Compound & Space group & System & Theory & Remark & Result \\
\hline
zinc-blende InP & F-43m & vacancy of In next to a vacancy of P, in its lowest form at each charge & HSE06 & - & relaxation volume (charge +1, Fermi level at the valence band top) 6.0 Å³; relaxation volume (charge +1, Fermi level at the conduction band bottom) 20.2 Å³; slope of the formation energy with tensile biaxial strain in the (001) plane (charge +1, Fermi level at the valence band top, minimum over orientations) -48 meV/%; slope of the formation energy with tensile biaxial strain in the (001) plane (charge +1, Fermi level at the valence band top, maximum over orientations) -12 meV/%; slope of the formation energy with tensile strain under uniaxial stress along [110] (charge +1, Fermi level at the valence band top, minimum over orientations) -38 meV/%; slope of the formation energy with tensile strain under uniaxial stress along [110] (charge +1, Fermi level at the valence band top, maximum over orientations) -3 meV/% \\
nitrogen incorporated in place of oxygen in a low-density amorphous InGaZnO$_4$ network (mass density 5.24 g/cm³) & - & at an O site originally bonded to Zn at 1.99 Å, Zn at 2.00 Å, In at 2.05 Å, In at 2.16 Å, Fermi level at the conduction band minimum, against ½N2 and ½O2 & HSE06 & a learned potential made the glass; not checked against measurements, and a related check on crystals missed; a single hole may be bound too weakly; one site in one model & formation energy (charge 0) 4.86 eV \\
a-SiO$_2$ with 1.4 free OH/nm² & - & ligand transfer O* + SF4 → O-SF3* + F*, which hands F to a top Si atom (originally bonded to 4 O), 1.45 nm² cell & rev-vdW-DF2//r2SCAN+rVV10 & not checked against measurements; one patch of a glass that a learned potential made; the site is in a strained three-membered ring; the surface is metastable, as it has a lower form & adsorption energy before reaction (negative if bound) -0.43 eV \\
*CHCHCH → *CHCHC + *H on the N/Ti-terminated TiN(100) facet & - & - & harmonic transition-state theory on optB88-vdW//rev-vdW-DF2 & the same calculation in rev-vdW-DF2 missed its lab check on barriers & log10 of the forward rate constant in s⁻¹ (200 °C) -1.4; log10 of the forward rate constant in s⁻¹ (300 °C) 1.0; log10 of the forward rate constant in s⁻¹ (400 °C) 2.7; log10 of the backward rate constant in s⁻¹ (300 °C, per site at unit coverages) 7.2 \\
Si$_2$Ti & Fddd & Ag diffusion by exchange with a vacancy, on Si's site, paired with a vacancy of Si, axes a < b < c, rich limits set by the pure elements or spontaneous vacancies, ignoring other compounds & optB86b-vdW on r2SCAN geometries & the same calculation in r2SCAN missed its lab check; diffusion in real samples may be far faster & activation energy of diffusion with equilibrium vacancies (Ti-rich) 2.12 eV; activation energy of diffusion with equilibrium vacancies (Si-rich) 2.95 eV \\
monoclinic HfO$_2$(-111) bearing 2.3 terminal and 2.3 bridging OH groups per nm², after uptake of 6.1 HCl per nm² & - & 1.31 nm² cell & r2SCAN+rVV10 & from a provisional projection & mean ICOHP of the intact back bonds to O before the modification (surface Hf bonded to 1 Cl of the added atoms) -4.82 eV; mean ICOHP of the intact back bonds to O after the modification (surface Hf bonded to 1 Cl of the added atoms) -4.45 eV \\
otherwise clean silicon(001)-2×1 with one carbon atom in the nearest like top site not bonded to the site & - & reaction SiH2Cl* → SiHCl* + H* (decomposition of an adsorbed fragment; the group's H moves to a surface Si atom that is three or more bonds from its site, and its Si atom bonds to a surface C atom that is two bonds from its site) at the two atoms of one dimer (Si-SiH2Cl and Si-Cl), 2.36 nm² cell & transition-state theory on RPBE//r2SCAN+rVV10 & r2SCAN+rVV10 missed its lab check on barriers; a lower path may exist; the reference surface relaxed to a lower form & log10 of the rate constant of crossing the barrier in s⁻¹ (400 °C) 1.6; log10 of the rate constant of crossing the barrier in s⁻¹ (600 °C) 4.1; log10 of the rate constant of crossing the barrier in s⁻¹ (800 °C) 5.7; log10 of the rate constant of crossing the barrier in s⁻¹ (1000 °C) 6.8 \\
W(110) with 8.0 F/nm² on the terrace & - & etch step *WF4 + *F → WF5(g) (the W is an adatom, and takes F from the terrace), 1.13 nm² cell & r2SCAN+rVV10 & not checked against measurements; a higher saddle may lie on the way & activation barrier 0.90 eV; reverse barrier (from the adsorbed products) 0.27 eV \\